Formula, Space group, System, Theory, Remark, Result
SnS2, R-3m, -, vdW-DF-cx, -, elastic constant C33 32.54 GPa; elastic constant C44 12.31 GPa; Poisson's ratio (Hill average) 0.230
tetragonal Ti2HfIr2CoAl2, "P-4m2, tetragonal", -, DFT-r2SCAN, -, elastic constant C33 210.4 GPa; elastic constant C44 116.7 GPa; Poisson's ratio (Hill average) 0.323; longitudinal speed of sound in a polycrystal 5.189 km/s; transverse speed of sound in a polycrystal 2.653 km/s; elastic Debye temperature 360.3 K
wurtzite MgS, "P63mc, hexagonal", -, DFT-PBEsol, -, elastic constant C33 77.30 GPa; elastic constant C44 17.59 GPa; Poisson's ratio (Hill average) 0.362; longitudinal speed of sound in a polycrystal 6.269 km/s; transverse speed of sound in a polycrystal 2.916 km/s; elastic Debye temperature 346.1 K
rhombohedral TaW2N3, "R32, rhombohedral", constrained to the TaV2N3 lattice, DFT-r2SCAN, -, elastic constant C33 1118 GPa; elastic constant C44 265.7 GPa; Poisson's ratio (Hill average) 0.298; longitudinal speed of sound in a polycrystal 7.435 km/s; transverse speed of sound in a polycrystal 3.989 km/s; elastic Debye temperature 629.8 K
MgPd6In, P4/mmm, -, DFT-HSE06, "doubtful: the k-mesh, or the interpolation on it, may be too coarse", elastic constant C33 155.2 GPa; elastic constant C44 59.77 GPa
Ti2WP2, P4/mbm, -, DFT-PBEsol, -, elastic constant C33 287.0 GPa; elastic constant C44 129.6 GPa; Poisson's ratio (Hill average) 0.262; longitudinal speed of sound in a polycrystal 6.515 km/s; transverse speed of sound in a polycrystal 3.701 km/s; elastic Debye temperature 511.2 K
tetragonal Ti8Fe3Ag, "P4/mmm, tetragonal", -, DFT-r2SCAN, -, elastic constant C33 218.1 GPa; elastic constant C44 72.94 GPa; Poisson's ratio (Hill average) 0.287; longitudinal speed of sound in a polycrystal 6.300 km/s; transverse speed of sound in a polycrystal 3.445 km/s; elastic Debye temperature 465.6 K
Li2BrI, P4/mmm, -, DFT-PBEsol, -, elastic constant C33 48.80 GPa; elastic constant C44 15.80 GPa; Poisson's ratio (Hill average) 0.236; longitudinal speed of sound in a polycrystal 3.454 km/s; transverse speed of sound in a polycrystal 2.030 km/s; elastic Debye temperature 235.0 K
Cd2RhAl3, R-3m, at 10 GPa, DFT-r2SCAN, -, elastic constant C33 287.8 GPa; elastic constant C44 67.81 GPa; Poisson's ratio (Hill average) 0.305; longitudinal speed of sound in a polycrystal 5.774 km/s; transverse speed of sound in a polycrystal 3.056 km/s; elastic Debye temperature 406.5 K
tetragonal LiAgAlGaS4, "I-4, tetragonal", -, DFT-r2SCAN, -, elastic constant C33 74.51 GPa; elastic constant C44 32.91 GPa; Poisson's ratio (Hill average) 0.323; longitudinal speed of sound in a polycrystal 5.088 km/s; transverse speed of sound in a polycrystal 2.602 km/s; elastic Debye temperature 316.3 K
tetragonal IrPtAg2Al4, "P4mm, tetragonal", -, DFT-PBEsol, -, elastic constant C33 150.8 GPa; elastic constant C44 42.36 GPa; Poisson's ratio (Hill average) 0.365; longitudinal speed of sound in a polycrystal 4.476 km/s; transverse speed of sound in a polycrystal 2.064 km/s; elastic Debye temperature 281.0 K
trigonal CsK2F3, "P-3m1, trigonal", -, DFT-PBEsol, -, elastic constant C33 46.37 GPa; elastic constant C44 19.47 GPa; Poisson's ratio (Hill average) 0.281; longitudinal speed of sound in a polycrystal 3.793 km/s; transverse speed of sound in a polycrystal 2.093 km/s; elastic Debye temperature 251.4 K
tetragonal Co3Pd2Si5, "P4/mmm, tetragonal", constrained to the Co3Ni2Si5 lattice, DFT-PBEsol, -, elastic constant C33 405.3 GPa; elastic constant C44 105.3 GPa; Poisson's ratio (Hill average) 0.402; longitudinal speed of sound in a polycrystal 7.122 km/s; transverse speed of sound in a polycrystal 2.881 km/s; elastic Debye temperature 442.0 K
tetragonal MgCoPb, "P4/nmm, tetragonal", -, DFT-HSE06, -, elastic constant C33 131.7 GPa; elastic constant C44 6.90 GPa; Poisson's ratio (Hill average) 0.329
tetragonal Sr3Ga, "P4/mmm, tetragonal", -, DFT-PBEsol, -, elastic constant C33 26.21 GPa; elastic constant C44 13.03 GPa; Poisson's ratio (Hill average) 0.234; longitudinal speed of sound in a polycrystal 3.163 km/s; transverse speed of sound in a polycrystal 1.864 km/s; elastic Debye temperature 180.8 K
trigonal SrCd2Sb2, "P-3m1, trigonal", constrained to the SrCd2As2 lattice, DFT-r2SCAN, -, elastic constant C33 113.6 GPa; elastic constant C44 15.01 GPa; Poisson's ratio (Hill average) 0.379; longitudinal speed of sound in a polycrystal 4.031 km/s; transverse speed of sound in a polycrystal 1.778 km/s; elastic Debye temperature 201.9 K